CdGePAs [I212121]
functional: DFT-LDA
remark: doubtful: it includes the strain energy of another functional's geometry
E_f: -0.05 eV per atom

SnNaI3 [Cmc21, No. 36]
functional: MGGAC
calculated Eg^dir: 2.718 eV

Ga2In3Sc3N8 [P2/m, No. 10], +1.2% biaxial strain in the (010) plane
functional: r²SCAN
remark: without LO-TO splitting
ω_max(Γ): 634 cm⁻¹

Zn3Rh2IrZr3 [P-62m, No. 189]
functional: r2SCAN+rVV10
E_f: -0.66 eV per atom